Simulation summary

At the SevenNet-0 (machine-learned potential) level, MgTiPd2 (Fm-3m) shows a polycrystalline longitudinal sound velocity of 4.310 km/s, an isotropic aggregate V_S of 1.320 km/s and a θ_D^el of 177.4 K.

According to DFT-PBEsol, calcium magnesium selenide (CaMg3Se4) (Cm, no. 8) (-2.4% strain applied along the [010] axis) (remark: without LO-TO splitting) has a highest optical phonon frequency at Γ of 303 cm^-1.